At the DFT (r2SCAN) level, an O atom (bonded to 1 In, 1 Ga and 1 Zn; 2.96 Å from the defect) at an O vacancy holding two H (charge 0; as two H on metals; the missing O was bonded to 2 In, 1 Ga and 1 Zn; nearest metals Ga at 1.7 Å, Zn at 2.1 Å, In at 2.5 Å, In at 2.8 Å and Ga at 2.9 Å) in a-InGaZnO₄ at a low density of 5.53 g/cm³ (remark: not checked against measurements; a learned potential made the glass; with the core hole its sign may differ) shows an initial-state O 1s binding-energy shift (relative to its element's mean in the defect-free film) of 0.19 eV and an initial-state O 1s binding-energy shift (relative to the same atom without the defect) of -0.06 eV.